Computed values

rev-vdW-DF2 run on bare (111)-oriented platinum surface, ordered monolayer of the alkyne C12H5F17 (R-C≡CH → RCC* + ½ H2, R = 1H,1H,2H,2H-perfluorodecyl), 1-molecule cell, 2.5 molecules/nm² (remark: this kind of calculation missed its lab check; such changes were mostly too negative) finished: change in work function on coating = -0.68 eV
r2SCAN+rVV10 on rev-vdW-DF2 geometries run on bare wurtzite ZnO(10-10), ordered monolayer of the phosphonic acid C6H6F9O3P (R-PO(OH)2 → RPO3H* + H*, R = 1H,1H,2H,2H-perfluorohexyl, H* on a surface anion), 2.98 molecules per nm², 1 per cell (remark: this kind of calculation missed its lab check; such changes were mostly too negative) finished: change in work function on coating (the step in the vacuum level, with no band bending) = 0.98 eV
rev-vdW-DF2 run on bare Rh(111), ordered monolayer of the phosphonic acid C18H39O3P (R-PO(OH)2 → RPO3H* + ½ H2, R = octadecyl), 3.22 molecules per nm², 1 per cell (remark: this kind of calculation missed its lab check; such changes were mostly too negative) finished: change in work function on coating = -1.66 eV